Simulation summary

DFT-LDA gives triclinic Zn4Si3GeN8 (P1, no. 1) (remark: doubtful: it includes the strain energy of another functional's geometry) a formation energy referenced to the P21/c phases of ZnGeN2 and ZnSiN2 of 3.639 meV atom⁻¹.